Calculated properties

| Compound | System | Functional | Remark | Quadrupole coupling C_Q of ¹⁷O [MHz] | Field-gradient asymmetry η |
|---|---|---|---|---|---|
| amorphous form of InGaZnO4 | O atom (of a hydroxyl; neighbours Zn at 1.94 Å (which has 4 O), In at 2.14 Å (6 O), Zn at 2.14 Å (5 O); H at 0.986 Å; 0.99 Å from the defect) at interstitial H (charge +1; as a hydroxyl; nearest metals In at 2.4 Å, Zn at 2.5 Å, Zn at 2.6 Å, In at 2.6 Å and Ga at 2.7 Å) | DFT (r2SCAN) | such values missed their lab check; a learned potential made the glass | -4.73 | 0.81 |